Simulation summary

- CoLuO3Rb (space group Cmcm): HSE06 theoretical minimum direct band gap 3.58 eV
- MgVTeO6 (space group P-31c): r²SCAN number of electrons in occupied 2p states per O atom 5.0, occupied O 2p band center relative to the valence band maximum -4.07 eV
- N2SU2 (space group P-3m1): HSE06 theoretical band gap 1.07 eV
- BaOTeZn (space group P3m1): r²SCAN+rVV10 slope of E_g versus pressure 50.4 meV/GPa, theoretical hydrostatic deformation potential of the gap (dE_g/dlnV) -2.39 eV, theoretical volume deformation potential of the minimum direct band gap -2.39 eV, bulk modulus of elasticity 47.3 GPa
- FrFeF6 (space group R-3m): HSE06 theoretical band gap 4.05 eV
- Cd(CH4N2S)2(SCN)2 (space group P-1): r²SCAN+rVV10 electron effective mass in a direction tilted 3 degrees from the c axis 1.5 m0, electron m* at 30° relative to [1−10] 2.3 m0, electron m* at 12° relative to [110] 12 m0
- P3Pd3Sr2 (space group Immm): r²SCAN bulk modulus B_0 100 GPa
- BaSmCuO2(BO3) (space group P4bm): r²SCAN E_form -2.74 eV atom⁻¹
- CrGe4Ni15 (space group P4/mmm): r²SCAN nearest-neighbour bond length d(Cr–Ni) 2.48 Å, nearest-neighbour Ni–Ni distance 2.48 Å, nearest-neighbour bond length d(Ni–Ge) 2.49 Å
- B3O5Rb (space group P2_12_12_1): r²SCAN elastic shear modulus 18.6 GPa, Young's modulus (Y) 44.7 GPa, negative ratio of transverse to axial strain 0.20, volumetric mass density 2.92 g/cc, bulk modulus of elasticity 24.1 GPa, universal anisotropy index (5G_V/G_R + K_V/K_R − 6) 3.8
- tolovkite (IrSSb) (space group P2_13), 121Sb Mössbauer spectroscopy: r²SCAN Sb IS vs. InSb 0.38 mm/s, e²qQ for Sb -18.68 mm/s, electric field gradient (EFG) V_zz at antimony nuclei 42.6 ×10²¹ V/m², electric field gradient asymmetry η at the antimony nucleus 0.00
- AgPdRh2Sc4 (space group R-3m): r²SCAN number of electrons in occupied 4d states per Ag atom 9.7, E_F-referenced center of mass of the occupied Ag 4d partial DOS -5.74 eV
- elpasolite-type F6FeK2Li (space group Fm-3m): HSE06 theoretical minimum direct band gap 5.12 eV
- Ni5SiSn (space group P4/mmm): r²SCAN orbital-resolved DOS at E_F for Ni 3d (eV⁻¹ per Ni atom) 0.17, orbital-resolved DOS at E_F for Sn 5s (eV⁻¹ per Sn atom) 0.038, orbital-resolved DOS at E_F for Sn 5p (eV⁻¹ per Sn atom) 0.15, orbital-resolved DOS at E_F for Si 3p (eV⁻¹ per Si atom) 0.096
- CoMgRhSn (space group F-43m): r²SCAN orbital-resolved DOS at E_F for Co 3d (eV⁻¹ per Co atom) 0.29, orbital-resolved DOS at E_F for Rh 4d (eV⁻¹ per Rh atom) 0.29, orbital-resolved DOS at E_F for Sn 5s (eV⁻¹ per Sn atom) 0.027, orbital-resolved DOS at E_F for Sn 5p (eV⁻¹ per Sn atom) 0.24
- C4H8N10O2 (space group P-1): HSE06 theoretical minimum direct band gap 3.11 eV, theoretical energy gap including spin-orbit interaction 3.11 eV